When WSeTe (space group P-6m2) (+2% equibiaxial strain in (0001)) is calculated with GLLB-SC, the computed band gap E_g is 0.62 eV. We ran GGA-PBE on Li6CoCl8 (space group Fm-3m) (remark: doubtful) and found that its electronic DOS in a window of about ±0.4 eV centered on the Fermi energy is 0.260 states/eV per atom and its spin polarization near E_F is -96.67 %. We ran LDA on B2 CoFe (space group Pm-3m) (at 4.5 GPa) and found that its electronic DOS in a window of about ±0.2 eV centered on the Fermi energy is 0.941 states/eV per atom, its average Fermi velocity is 3.105 10⁵ m/s, its spin polarization near E_F is -65.30 % and its maximum atom-resolved spin moment is 2.508 μ_B. When Fe0.5Co0.5 (B2, Pm-3m) at ambient pressure is measured, the ordered moment is 3 μB (for Fe, ordered alloy, approximate value, polarised neutron diffraction). We ran GGA-PBE on Cr2PSb (space group P-6m2) (on the lattice of Cr2PAs) and found that its electronic DOS in a window of about ±0.2 eV centered on the Fermi energy is 0.599 states/eV per atom, its average Fermi velocity is 2.810 10⁵ m/s, its spin polarization near E_F is 33.16 % and its maximum atom-resolved spin moment is 1.909 μ_B. We ran vdW-DF2 on Sn4S3Se2Te3 (space group Pm) (-3.6% uniaxial strain along [010]) and found that its electronic DOS in a window of about ±0.4 eV centered on the Fermi energy is 0.339 states/eV per atom. We ran HSE06 on cristobalite-like GeSe2 (space group I-42d) (uniaxial strain ∥ [100]: -2.4%) and found that its computed direct band gap is 2.429 eV. Experiment gives unstrained GeSe2 (P21/c) a band gap of 2.5 eV (crystalline). We ran PBE+D3(BJ) on In2Ga2SSe3 (space group P3m1) (+1% equibiaxial strain in (0001)) and found that its a-axis lattice constant is 3.889 angstrom, its c-axis lattice parameter is 16.07 angstrom, its mass density is 5.035 g/cm^3, its mean nearest-neighbor separation is 2.550 angstrom, its shortest Se nearest-neighbour distance is 2.514 angstrom and its longest Se–neighbour distance in the first coordination sphere is 2.627 angstrom. We ran GGA-PBE on SbF3 (space group Pm-3m) (remark: without LO-TO splitting) and found that its highest phonon wavenumber at q = 0 (without LO–TO splitting) is 131 1/cm. When CdLiBi (space group P4/nmm) (same cell size and shape as MgLiBi) is calculated with PET-OMat-S (machine-learned potential) (remark: without LO-TO splitting), the highest phonon wavenumber at q = 0 (without LO–TO splitting) is 291 1/cm. We ran GGA-PBEsol on ordered Hf0.5Zr0.5O2 (space group P-4m2) (at 8 GPa) and found that its volume per atom is 10.5 Å^3/atom. When TiPt7Si5Ge3 (space group Pm) is calculated with GGA-PBE, the heat of formation is -0.54 eV atom⁻¹. When Al3NSb2 (space group P3m1) is calculated with GGA-PBE, the volume per atom is 23.0 Å^3/atom. We ran rigid-ion Morse (force field) on ordered Mg0.5Zn0.5O (space group P3m1) (uniaxial strain ∥ [0001]: +0.75%) and found that its energy difference ΔE with respect to the unstrained lattice is 0.164 meV per atom and its axial stress under uniaxial loading (tensile positive) is 0.587 GPa. We ran MACE-MPA-0 (machine-learned potential) on CuMnS2 (space group R-3m) and found that its bulk elastic modulus is 63 GPa. When NiCo2S4 (space group Fd-3m) (-3.6% biaxial strain in the (110) plane, other dimensions held) is calculated with GGA-PBEsol, the mean nearest-neighbor separation is 2.101 angstrom, the shortest S nearest-neighbour distance is 2.074 angstrom and the longest S–neighbour distance in the first coordination sphere is 2.182 angstrom. When W4SeTe7 (space group P3m1) is calculated with LDA, the directionally averaged hole effective mass (harmonic mean) is 1.278 m0.